At the transition-state theory on r2SCAN+rVV10 level, the reaction Si-CH3 + HBr → Si-Br + CH4 of one molecule with one Si-CH3 bond in organosilicate glass (SiCOH) with CH3/Si = 1 (Si<sub>22</sub>C<sub>22</sub>O<sub>33</sub>H<sub>66</sub> model) (single site chosen for a low-energy transition state: bond length 1.84 Å, Si under attack with 3 O and 1 C neighbors, departing C with 3 H and 1 Si neighbors and angles to the bond of 111°, 111° and 112°) (remark: not checked against measurements; the glass is a bond-switching model; no tunnelling or back reaction) shows a log₁₀ A (pre-exponential factor A in s⁻¹, with zero-point correction, 900 °C) of 12.4. At the transition-state theory on r2SCAN+rVV10 level, the reaction Ge-Ge + NH3 → Ge-NH2 + H-Ge of one molecule with one Ge-Ge bond in non-crystalline GeSe (at one 2.5 Å bond picked for a low transition state and for a low product, with the attacked Ge bonded to 3 Se and 1 Ge, and the leaving Ge to 4 Ge at angles of 82°, 107° and 112° to the bond) (remark: not checked against measurements; a learned potential made the glass; no tunnelling or back reaction) shows a log₁₀ A (pre-exponential factor A in s⁻¹, with zero-point correction, 900 °C) of 13.6. According to transition-state theory on r2SCAN+rVV10, the reaction Zr-O + H2 → Zr-H + H-O of one molecule with one Zr-O bond in amorphous Zr2Al2O7 (at one 2.23 Å bond picked for a low transition state, with the attacked Zr bonded to 7 O, and the leaving O to 3 Zr at angles of 87° and 146° to the bond) (remark: not checked against measurements; a learned potential made the glass; other bonds change too; no tunnelling or back reaction) has a log₁₀ A (pre-exponential factor A in s⁻¹, with zero-point correction, 25 °C) of 13.8, a log₁₀ A (pre-exponential factor A in s⁻¹, with zero-point correction, 400 °C) of 13.3 and a log₁₀ A (pre-exponential factor A in s⁻¹, with zero-point correction, 900 °C) of 13.0. At the transition-state theory on r2SCAN+rVV10 level, the reaction La-O + H2 → La-H + H-O of one molecule with one La-O bond in non-crystalline La<sub>2</sub>O<sub>3</sub> (one typical reaction site, bond length 2.31 Å, first shell of the attacked La: 5 O, of the leaving O: 4 La at 98°, 103° and 124° to the bond) (remark: not checked against measurements; a learned potential made the glass; other bonds change too; the attacked bond doesn't fully break; no tunnelling or back reaction) shows a log₁₀ A (pre-exponential factor A in s⁻¹, with zero-point correction, 25 °C) of 13.4, a log₁₀ A (pre-exponential factor A in s⁻¹, with zero-point correction, 400 °C) of 13.0 and a log₁₀ A (pre-exponential factor A in s⁻¹, with zero-point correction, 900 °C) of 12.8. At the transition-state theory on r2SCAN+rVV10 level, the reaction B-O + H2 → B-H + H-O of one molecule with one B-O bond in borosilicate glass with four B to 15 Si (modelled as Si30B8O72) (at one 1.36 Å bond picked as typical, with the attacked B bonded to 3 O, and the leaving O to 1 B and 1 Si at an angle of 149° to the bond) (remark: not checked against measurements; the glass is a bond-switching model; no tunnelling or back reaction) shows a log₁₀ A (pre-exponential factor A in s⁻¹, with zero-point correction, 900 °C) of 9.3. According to transition-state theory on r2SCAN+rVV10, the reaction Si-O + HCl → Si-Cl + H-O of one molecule with one Si-O bond in amorphous SiO2 of low density (at one 1.62 Å bond picked as typical, with the attacked Si bonded to 4 O, and the leaving O to 2 Si at an angle of 129° to the bond) (remark: not checked against measurements; the glass is a bond-switching model; no tunnelling or back reaction) has a log₁₀ A (pre-exponential factor A in s⁻¹, with zero-point correction, 25 °C) of 10.7, a log10 rate coefficient (s⁻¹, molecule already at the bond, 400 °C) of -2.8, a log10 of the number of reactions per bond per second at 400 °C when equilibrated with the gas at 1 bar of -7.3, a log₁₀ A (pre-exponential factor A in s⁻¹, with zero-point correction, 400 °C) of 11.1, a log10 rate coefficient (s⁻¹, molecule already at the bond, 900 °C) of 3.2 and a log10 of the number of reactions per bond per second at 900 °C when equilibrated with the gas at 1 bar of -1.8. According to transition-state theory on r2SCAN+rVV10, the reaction Si-O + NH3 → Si-NH2 + H-O of one molecule with one Si-O bond in non-crystalline ZrSiO<sub>4</sub> (local environment of one typical 1.64 Å bond: 4 O around the attacked Si, 1 Si and 2 Zr around the leaving O, whose remaining bonds make 113° and 132° with that bond) (remark: not checked against measurements; a learned potential made the glass; other bonds change too; includes the molecule's move from another atom, where it may react more easily; rough, as the saddle's unstable mode wasn't resolved; no tunnelling or back reaction) has a log₁₀ A (pre-exponential factor A in s⁻¹, with zero-point correction, 25 °C) of 13.3, a log₁₀ A (pre-exponential factor A in s⁻¹, with zero-point correction, 400 °C) of 12.6 and a log₁₀ A (pre-exponential factor A in s⁻¹, with zero-point correction, 900 °C) of 12.3. At the transition-state theory on r2SCAN+rVV10 level, the reaction Ta-O + CH3OH → Ta-OCH3 + H-O of one molecule with one Ta-O bond in non-crystalline Ta<sub>2</sub>O<sub>5</sub> (bond selected as typical, Ta–O distance 2.11 Å, first shell of 6 O for the attacked Ta and 3 Ta for the leaving O, Ta–O–Ta angles involving the bond 104°, 127°) (remark: not checked against measurements; a learned potential made the glass; other bonds change too; the attacked bond doesn't fully break; no tunnelling or back reaction) shows a log₁₀ A (pre-exponential factor A in s⁻¹, with zero-point correction, 25 °C) of 15.2, a log₁₀ A (pre-exponential factor A in s⁻¹, with zero-point correction, 400 °C) of 14.1 and a log₁₀ A (pre-exponential factor A in s⁻¹, with zero-point correction, 900 °C) of 13.8.